With rVV10, we obtain for a vanadium substitutional on tungsten (site 2 of 2) in orthorhombic ordered W0.75Mo0.25Se2 (Imm2) (sublattice concentration 1/6) (remark: doubtful: the moment doesn't fit the electron count, so bands are partly filled on this k-mesh) a total magnetization of the cell of 0.653 μ_B and a largest single-site spin moment (m_max) of 0.311 μ_B.
Calculations on a neutral As vacancy in cristobalite-type BAsO4 (I-4) (30-atom cell) with r2SCAN yield a total magnetization of the cell of 1 μ_B and a largest single-site spin moment (m_max) of 0.202 μ_B.
Calculations on W substituting for Nb in Li2TaNbO6 (R3) (1 in 4) with PBE yield a total magnetization of the cell of 1 μ_B and a largest single-site spin moment (m_max) of 0.602 μ_B.
Calculations on a bismuth substitutional on selenium (BiSe) (site 3 of 3) in a sheet of ordered Sb2Se1.5Te1.5 (sublattice concentration 1/6) with LDA (remark: doubtful) yield a total magnetization of the cell of 0.000 μ_B and a largest single-site spin moment (m_max) of 0.000 μ_B.
With PBE, we obtain for a manganese substitutional on osmium (MnOs) in omeiite (OsAs2) (Pnnm) (1-in-8 doping, with +0.5% equibiaxial strain parallel to (010)) a total magnetization of the cell of 1.056 μ_B and a largest single-site spin moment (m_max) of 1.477 μ_B.
Calculations on Li substituting for Be in α-quartz BeF2 (P3121) (16.7% Li) with PBE yield a total magnetization of the cell of 1 μ_B and a largest single-site spin moment (m_max) of 0.208 μ_B.
With PBE+D3(BJ), we obtain for neutral tin on the selenium site (SnSe) in trigonal TiSnS3Se (P3m1) (supercell of 24 atoms) (remark: doubtful) a total magnetization of the cell of 0.273 μ_B and a largest single-site spin moment (m_max) of 0.065 μ_B.
With PBEsol, we obtain for a lead substitutional on bismuth (PbBi) in rhombohedral Li3BiS3 (R3c) (Pb doping level: 25%) a total magnetization of the cell of 0.926 μ_B and a largest single-site spin moment (m_max) of 0.101 μ_B.